Calculated properties

r2SCAN predicts that yuanjiangite (SnAu) (+0.5% uniaxial strain parallel to [11-20]) has a ⟨dNN⟩ of 2.838 angstrom.
r2SCAN predicts that 4H-carborundum (-1.5% biaxial strain in (11-20), no Poisson relaxation) has a ⟨dNN⟩ of 1.861 angstrom, a minimum first-shell distance around Si of 1.860 angstrom and a maximum first-shell bond length around silicon of 1.871 angstrom.